First-principles data

Task: estimate the HSE06 hybrid DFT result for BaMn2Pb2 (I4/mmm).
Answer: net magnetic moment 0.0 μB/atom

Task: estimate the r2SCAN meta-GGA result for VMo3S7Se (P3m1) (same cell size and shape as NbMo3S7Se).
Answer: net magnetic moment 0.1 μB/atom

Task: estimate the r²SCAN+D3(BJ) result for C6H16CoN10O8 (P-1) (+1.2% isotropic strain within the (001) plane).
Answer: net magnetic moment 0.1 μB/atom

Task: estimate the mBJ result for nickel orthosilicate (Fd-3m) (uniaxial strain ε = -1% along [111]).
Answer: net magnetic moment 0.6 μB/atom

Q: What does BEEF-vdW give for Ti3Co5 (Cmmm)?
A: The net magnetic moment is 0.1 μB/atom.

Task: estimate the DFT-LDA result for alpha-Sr2VO4 (I4/mmm) (-1% biaxial strain in the (100) plane).
Answer: net magnetic moment 0.1 μB/atom

Task: estimate the r²SCAN+SOC result for CeAg3Bi2 (P-3m1).
Answer: net magnetic moment 0.2 μB/atom

Q: What does PBEsol+SOC give for MnAu4Mg3 (I4/mmm) (+2.25% isotropic strain within the (001) plane)?
A: The net magnetic moment is 0.5 μB/atom.

Q: What does r2SCAN meta-GGA give for Gd3SbO3 (C2/m) (at 10 GPa) (remark: not the ground state)?
A: The net magnetic moment is 3.0 μB/atom.

Task: estimate the DFT (PBEsol) result for Li2CoCrO4 (C2/m) (uniaxial strain ε = +1.5% along [001]).
Answer: net magnetic moment 0.0 μB/atom

Q: What does DFT (PBEsol) give for KMn2Br7 (Cmmm) (remark: not the ground state)?
A: The net magnetic moment is 0.8 μB/atom.

Q: What does DFT-LDA give for MgMnSe2 (P4/mmm) (under an applied pressure of 2.5 GPa) (remark: not the ground state)?
A: The net magnetic moment is 1.0 μB/atom.